Simulation summary

When InAs(111)A [F-43m] with a Sb(0001) [R-3m] overlayer is calculated with r2SCAN+rVV10 (remark: this method failed a lab check: work of separation), the work of separation is 0.500 J/m².
We ran r2SCAN+rVV10 on Pc Ag2ZnSiS4(010) on C2/c BiVO4(11-1) and found that its work of separation is 0.504 J/m², its shortest distance across the interface is 1.97 Å and its interfacial dipole energy is 1.12 eV.
We ran r2SCAN+rVV10 on Ni2Si(001) [Pnma] with a Mg(10-11) [P63/mmc] overlayer, lattice match 4 and found that its work of separation is 3.12 J/m², its shortest distance across the interface is 2.55 Å and its CPD is -0.855 eV.
We ran r2SCAN+rVV10 on MgPdF6(01-12) [R-3] with a ZnSb2O6(101) [P42/mnm] overlayer and found that its work of separation is 1.27 J/m², its shortest distance across the interface is 1.95 Å and its interfacial dipole energy is -0.411 eV.